DFT results

Formula; Theory; Remark; Migration energy of the Ru–vacancy pair on Mo sites [eV]
Ru diffusion in bulk Mo; DFT-r2SCAN; this method missed its lab check; 1.24